First-principles data

| formula | system | method | remark | result |
|---|---|---|---|---|
| TiO2 with a rutile-type crystal structure | biaxially strained (101) film, ε = 0%, space group P42/mnm | DFT-LDA | not checked against measurements | total-energy difference (strained minus stress-free cell) 0.0 meV per formula unit; ½(σ_11 + σ_22) in the film plane (positive when tensile) 0.0 GPa |
| Y-substituted rutile TiO2 (8-f.u. supercell, 2 Y_Ti, 1 oxygen vacancy) | most energetically favorable configuration examined, (101) film epitaxially constrained to the IrO2 lattice, symmetry P1 | DFT (PBEsol) | not checked against measurements; the rutile cell is partly reconstructed | total-energy difference (strained minus stress-free cell) 91.5 meV per formula unit; ½(σ_11 + σ_22) in the film plane (positive when tensile) -3.0 GPa; in-plane lattice-mismatch strain via basal parameter a (negative if compressive) -5.80 %; film in-plane strain set through cell parameter c (positive in tension) 1.10 % |
| La-substituted rutile TiO2 (8-f.u. supercell, 2 La_Ti, 1 oxygen vacancy) | most stable candidate in the search, -2% biaxially strained (001) layer with P1 symmetry | DFT (PBEsol) | not checked against measurements; the rutile cell is partly reconstructed | total-energy difference (strained minus stress-free cell) 13.1 meV per formula unit; ½(σ_11 + σ_22) in the film plane (positive when tensile) -2.8 GPa |
| NaTaO3 perovskite | (001) film at -3% biaxial strain, space group Pna21 | DFT (PBEsol) | not checked against measurements | total-energy difference (strained minus stress-free cell) 99.6 meV per formula unit; ½(σ_11 + σ_22) in the film plane (positive when tensile) -9.2 GPa |
| perovskite SrHfO3 | (001) film at +1% biaxial strain, space group Pnma | DFT-LDA | not checked against measurements | total-energy difference (strained minus stress-free cell) 13.4 meV per formula unit; ½(σ_11 + σ_22) in the film plane (positive when tensile) 3.3 GPa |
| TiO2 with a rutile-type crystal structure | (111) film strained 50% of the way to the lattice of SnO2, space group Cc | DFT (PBEsol) | not checked against measurements | total-energy difference (strained minus stress-free cell) 42.1 meV per formula unit; ½(σ_11 + σ_22) in the film plane (positive when tensile) 7.4 GPa; in-plane lattice-mismatch strain via basal parameter a (negative if compressive) 1.91 %; film in-plane strain set through cell parameter c (positive in tension) 4.63 % |
| LaAlO3 perovskite | +2% biaxially strained (001) film, Imma structure | r²SCAN+rVV10 | not checked against measurements | total-energy difference (strained minus stress-free cell) 45.1 meV per formula unit; ½(σ_11 + σ_22) in the film plane (positive when tensile) 6.7 GPa |
| rutile TiO2 | (001) film strained 25% of the way to the lattice of MoO2, space group I212121 | DFT-LDA | not checked against measurements; its symmetry isn't settled | total-energy difference (strained minus stress-free cell) 15.5 meV per formula unit; ½(σ_11 + σ_22) in the film plane (positive when tensile) 5.3 GPa; imposed biaxial strain (positive values are tensile) 1.44 % |
| Al-substituted rutile TiO2 (16-f.u. supercell, 2 Al_Ti, 1 oxygen vacancy) | lowest arrangement found, (101) film strained 50% of the way to the lattice of RuO2, space group P1 | DFT (PBEsol) | not checked against measurements; the rutile cell can't hold a distortion that may lower it; for one orientation of the dopants | total-energy difference (strained minus stress-free cell) 2.9 meV per formula unit; ½(σ_11 + σ_22) in the film plane (positive when tensile) -1.9 GPa; in-plane lattice-mismatch strain via basal parameter a (negative if compressive) -1.24 %; film in-plane strain set through cell parameter c (positive in tension) 2.74 % |
| rutile TiO2 | (001) film strained 50% of the way to the lattice of IrO2, space group P42/mnm | DFT (PBEsol) | not checked against measurements | total-energy difference (strained minus stress-free cell) 12.1 meV per formula unit; ½(σ_11 + σ_22) in the film plane (positive when tensile) -4.9 GPa; imposed biaxial strain (positive values are tensile) -1.31 % |
| rock-salt MgO with 2 Be for Mg in 16 formula units | one quasi-random cell, (111) film at +2% biaxial strain, space group P1 | r²SCAN+rVV10 | not checked against measurements | total-energy difference (strained minus stress-free cell) 15.8 meV per formula unit; ½(σ_11 + σ_22) in the film plane (positive when tensile) 6.7 GPa |
| anatase TiO2 supercell of 8 formula units with 2 Ti replaced by Al and 1 O vacancy | lowest arrangement found, (101) film at -2% biaxial strain, space group P-1 | r²SCAN+rVV10 | not checked against measurements; the anatase cell is partly reconstructed; functionals give different space groups; for one orientation of the dopants | total-energy difference (strained minus stress-free cell) 12.6 meV per formula unit; ½(σ_11 + σ_22) in the film plane (positive when tensile) 0.6 GPa |